Simulation summary

r2SCAN+rVV10 predicts that Ba₂BiAs (Cmcm, orthorhombic) has a shear modulus of 15.2 GPa, a Young's modulus of 39.5 GPa, a Poisson ratio of 0.30, a density of 6.23 g/cm³, a hydrostatic bulk modulus of 31.9 GPa and a universal anisotropy index of 0.38.
r²SCAN predicts that MgHf2Zr2 (Cmcm) has a states at Fermi level with spin-orbit coupling of 0.68 per eV per atom and a cohesive energy with spin-orbit coupling of 4.95 eV/atom.
r2SCAN+U gives FeUO₄ (Pca2₁, orthorhombic) a hole mass (along a) of 10 m_e and a hole mass (along c) of 12 m_e.
r2SCAN+U+rVV10 predicts that Pb₃VBr₈ (R-3m, rhombohedral) has a nearest neighbours (V–Br) of 2.70 Å and a nearest neighbours (Pb–Br) of 3.00 Å.
r2SCAN shifted to the HSE06 gap gives Cs₂AsOF₅ (I4mm, tetragonal) a refractive index at 589 nm (across c) of 1.48 and a refractive index at 589 nm (along c) of 1.50.
r2SCAN+rVV10 predicts that RbKNa2S2 (P4mm) has a formation energy of -1.29 eV/atom.
r2SCAN + SOC gives ordered Ba₀.₅Ca₀.₅S (P4/nmm, tetragonal) a valence spin splitting of 0.00 meV, a valence spin splitting coefficient α of 0.00 eV Å, a conduction spin splitting of 0.00 meV and a conduction spin splitting coefficient α of 0.00 eV Å.
r²SCAN gives AuSn₃As₂ (Immm, orthorhombic) a resistivity times mean free path along worst axis of 13.9 ×10⁻¹⁶ Ω m².
r2SCAN+U gives Mn₂CrF₆ (P4₂/mnm, tetragonal) a computed least direct gap of 1.73 eV.
r²SCAN gives α-BiB₃O₆ (C2, monoclinic) an energy above hull of 12 meV/atom, a cohesive energy of 6.09 eV/atom, a density of 4.93 g/cm³ and a formation energy with spin-orbit coupling of -2.246 eV/atom. When it is measured, the density is 4.9 g/cm³.
r²SCAN gives CaRh2GaSn (P4/nmm) a states at the Fermi level per eV per atom of its element (Ca 3d) of 0.35, a states at the Fermi level per eV per atom of its element (Rh 4d) of 0.43, a states at the Fermi level per eV per atom of its element (Ga 4s) of 0.054, a states at the Fermi level per eV per atom of its element (Ga 4p) of 0.49, a states at the Fermi level per eV per atom of its element (Sn 5s) of 0.053 and a states at the Fermi level per eV per atom of its element (Sn 5p) of 0.35.
r²SCAN predicts that YAu₂Zn₅ (Immm, orthorhombic) has a bulk modulus of 98 GPa.
r²SCAN predicts that CeGdCu₂O₂Te₂ (P4mm, tetragonal) has an electrons per atom (filled shells, Gd 4f) of 7.1, a band centre from the valence band top (filled shells, Gd 4f) of -5.81 eV, an electrons per atom (filled shells, Cu 3d) of 9.8, a band centre from the valence band top (filled shells, Cu 3d) of -2.95 eV, an electrons per atom (filled shells, O 2p) of 4.8 and a band centre from the valence band top (filled shells, O 2p) of -4.86 eV.
r²SCAN gives AgCrUS₄ (Imma, orthorhombic) an electrons per atom (filled shells, Ag 4d) of 9.8, a band centre from the Fermi level (filled shells, Ag 4d) of -4.18 eV, an electrons per atom (filled shells, Cr 3d) of 4.7, a band centre from the Fermi level (filled shells, Cr 3d) of -3.09 eV, an electrons per atom (filled shells, U 6d) of 2.3 and an electrons per atom (filled shells, U 5f) of 2.9.
r²SCAN predicts that K₃MnSc₂S₆ (C2/m, monoclinic) has a computed band gap of 0.70 eV.
r2SCAN+rVV10 gives La₄AsP₂Se (P2/m, monoclinic) a nearest neighbours (La–P) of 2.99 Å, a nearest neighbours (La–As) of 3.07 Å and a nearest neighbours (La–Se) of 3.09 Å.
r2SCAN+U predicts that Sr₄Sn₃VO₁₂ (Fmmm, orthorhombic) has a hole mass (along a) of 5.0 m_e, a hole mass (along b) of 6.6 m_e and a hole mass (along c) of 7.1 m_e.
r2SCAN+U predicts that FrUF₆ (R-3, rhombohedral) has a magnetisation of 0.072 T.
r²SCAN predicts that Sc₃Pd₂Ga₇ (Cmmm, orthorhombic) has a states at the Fermi level per eV per atom of its element (Sc 3d) of 0.74, a states at the Fermi level per eV per atom of its element (Pd 4d) of 0.21, a states at the Fermi level per eV per atom of its element (Ga 4s) of 0.030 and a states at the Fermi level per eV per atom of its element (Ga 4p) of 0.27.
r²SCAN gives La4As3O4 (Amm2) a daylight through a 10 nm film of 72 %, a width of hyperbolic range of 0.72 eV and a mean interband ε2 from 800 to 2500 nm of 2.4.
r²SCAN gives HfPt₂Cu (I4/mmm, tetragonal) an absorption of a small sphere in water (400 to 700 nm) of 9.8 μm²/μm³ and an absorption of a small sphere in water (700 to 1350 nm) of 4.5 μm²/μm³.
r²SCAN gives YbRh₂ (Fd-3m, cubic) an interband ε2 (3 eV) of 12 and an interband ε2 (5 eV) of 5.7.
r2SCAN+U predicts that CeAl₂AmO₆ (Imm2, orthorhombic) has an electrons per atom (filled shells, Ce 5d) of 1.2, a band centre from the Fermi level (filled shells, Ce 5d) of -4.86 eV, an electrons per atom (filled shells, Ce 4f) of 1.1, a band centre from the Fermi level (filled shells, Ce 4f) of -0.52 eV, an electrons per atom (filled shells, Al 3p) of 0.6 and a band centre from the Fermi level (filled shells, Al 3p) of -6.14 eV.
r²SCAN predicts that Hf2Zn3In (Fmmm) has a nearest neighbours (Zn–Zn) of 2.46 Å, a nearest neighbours (Zn–In) of 2.62 Å, a nearest neighbours (Hf–Zn) of 2.91 Å and a nearest neighbours (Hf–In) of 3.01 Å.
r²SCAN predicts that FeNi₁₂Ge₃ (P4/mmm, tetragonal) has a formation energy of -0.21 eV/atom.
r²SCAN predicts that Y₄PdAu₃ (Pmm2, orthorhombic) has an interband ε2 (3 eV) of 5.7 and an interband ε2 (5 eV) of 6.2.
r²SCAN gives Ti₂ZnAl₃ (Cmmm, orthorhombic) a resistivity times mean free path along worst axis of 17.5 ×10⁻¹⁶ Ω m².
r2SCAN+U gives Sr₃Sn₂VO₉ (C2/m, monoclinic) an electron mass (along a) of 2.3 m_e, an electron mass (along b) of 6.7 m_e and an electron mass (along c) of 31 m_e.
r2SCAN+U gives YNiO₃ (R-3c, rhombohedral) a computed whole band gap of the insulating spin of 2.81 eV.
r2SCAN+rVV10 shifted to the HSE06 gap predicts that C₁₆H₃₈Br₂N₂O₂ (P-1, triclinic) has a refractive index at long wavelengths of 1.62, an electronic permittivity of 2.62, a refractive index at 589 nm of 1.64, a birefringence at long wavelengths of 0.017, a birefringence at 589 nm of 0.018 and a Abbe number of 56.
r²SCAN predicts that Sc₂NTe (R-3m, rhombohedral) has a mean Bader basin volume (Sc) of 10.7 Å³, a mean Bader basin volume (N) of 16.9 Å³ and a mean Bader basin volume (Te) of 31.1 Å³.
r2SCAN+rVV10 shifted to the HSE06 gap predicts that K₅AuO₂Te (P4/mmm, tetragonal) has a refractive index at long wavelengths of 1.81, an electronic permittivity of 3.29, a refractive index at 589 nm of 1.88, a birefringence at long wavelengths of 0.124, a birefringence at 589 nm of 0.164 and an onset of direct absorption at 1 per μm of 2.99 eV.